Computed values

Al2Ge4O11 [P-1]; HSE06+D3(BJ); heat of formation: -2.11 eV/atom